DFT results

formula & symmetry & system & theory & remark & surface formation energy [J m⁻²] & measured \\
\hline
ScIrCoGa & F-43m & (110) face, 6.4 Å film & r2SCAN & doubtful: the cells may be in different spin or electronic states, so their differences needn't come from the stated change & 1.93 & - \\
Pd4Cu3Ga2 & P-3m1 & (10-10) face, 7.2 Å film & HSE06 & doubtful: it includes the strain energy of another functional's geometry & 1.55 & - \\
Hf4RhPd & Cmmm & (100) face, 4.6 Å film & PET-OMat-S (machine-learned potential) & - & 1.59 & - \\
WCo2Pt & I-4m2 & (100) face, 5.5 Å film & r²SCAN+rVV10 & doubtful: it includes the strain energy of another functional's geometry & 3.29 & - \\
PtPd2Au & C2/m & (11-20) surface, 5.6 Å film & PBEsol & - & 1.93 & - \\
Hf2IrSi2 & Immm & (100) face, 5.6 Å film & LDA & doubtful: it includes the strain energy of another functional's geometry & 2.89 & - \\
TiTa & Cmmm & (100) surface, 9.3 Å film & HSE06 & doubtful: it includes the strain energy of another functional's geometry & 2.25 & - \\
TiNb2Mo3 & Cmm2 & (010) face, 9.0 Å film & PET-MAD-S 1.6 (machine-learned potential) & - & 2.51 & - \\
YPo & Fm-3m & (001) face, 15.6 Å film & LDA & doubtful: it includes the strain energy of another functional's geometry & 0.51 & - \\
PdNi4Cu4 & I4/mmm & (001) face, 5.3 Å film & EAM (force field) & - & 1.65 & - \\
bcc vanadium & - & (10-11) face, 10.2 Å film & PBEsol & - & 2.66 & V (bcc, Im-3m): mean surface energy = 2.5 J/m² \\
Y3AgZn2 & P4/mmm & (110) face, 10.0 Å film & PET-OMAD-S (machine-learned potential) & - & 0.99 & - \\
Au4Al & P213 & (001) face, 6.9 Å film & r2SCAN & - & 1.00 & - \\
AgCuGeSe3 & Cc & (010) face, 12.1 Å film & PBEsol & - & 0.37 & - \\
Y4SiSe3 & I4/mmm & (100) surface, 5.7 Å film & SG4 & doubtful: it includes the strain energy of another functional's geometry & 0.71 & - \\
K2MnHgCl6 & P-1 & (110) surface, 10.8 Å film & HSE06 & not the ground state & 0.05 & - \\
ordered CdS0.5Se0.5 & I41/amd & (110) face, 5.9 Å film & PBEsol & - & 0.74 & - \\
Ba2Ag3Se2S2 & I4/mmm & (100) face, 4.8 Å film & BEEF-vdW & doubtful: it includes the strain energy of another functional's geometry & 0.47 & - \\
Ti5Te4 & I4/m & (101) face, 3.4 Å film & vdW-DF3-opt1 & doubtful: it includes the strain energy of another functional's geometry & 1.22 & - \\
Sc2InS & R3m & (11-20) face, 8.8 Å film & r²SCAN+SOC & - & 1.13 & - \\
TiW2NbO8 & Cmm2 & (100) face, 10.1 Å film & r2SCAN & - & 1.25 & - \\
RuB (ruthenium monoboride) & Immm & (100) face, 8.7 Å film & r²SCAN+SOC & doubtful: it includes the strain energy of another functional's geometry & 2.70 & - \\
Co3PtNi3 & P63/m & (0001) face, 4.1 Å film & EAM (force field) & - & 2.14 & - \\
CrAl4 & I4/m & (101) surface, 12.1 Å film & SevenNet-l3i5 (machine-learned potential) & - & 1.26 & - \\